crystal  functional  remark  log₁₀(k_−1/s⁻¹), reverse step, per site with θ = 1 for each reacting adsorbate, T = 300 °C
Langmuir–Hinshelwood step Al(CH3)2* + MoO2F2* → Al(CH3)2F* + MoO2F* on Mo(110)  harmonic transition-state theory on optB88-vdW//rev-vdW-DF2  the same calculation in rev-vdW-DF2 missed its lab check on barriers; a pose with a barely broken bond is lower; only an estimate, as no saddle converged  3.1
breakup of surface-bound SiH2OCH(CH3)2 into surface-bound SiHOCH(CH3)2 and H fragments on (021)-oriented, Si-terminated C49 TiSi2 (crystal axes chosen so that a < c < b)  harmonic transition-state theory on optB88-vdW//rev-vdW-DF2  the same calculation in rev-vdW-DF2 missed its lab check on barriers; the surface itself rearranges  8.7